Simulation summary

Ge₂PbSi [#115], P222 order
functional: PET-OMAD-S (machine-learned potential)
relative energy vs. P4̄m2 ordering: -0.154 meV per atom

In4PAs3 [I-42m]
functional: PBEsol
relative energy vs. P4̄m2 ordering: -0.811 meV per atom

ordered Ga₀.₅Al₀.₅P [#160]
functional: PET-OMAD-S (machine-learned potential)
relative energy vs. P4̄m2 ordering: -1.157 meV per atom

InGaSb2 [F-43m]
functional: PBE
remark: doubtful: it includes the strain energy of another functional's geometry
relative energy vs. P4̄m2 ordering: 5.457 meV per atom

ordered Al₀.₅In₀.₅Sb [#46]
functional: PBE+D3
relative energy vs. P4̄m2 ordering: 3.971 meV per atom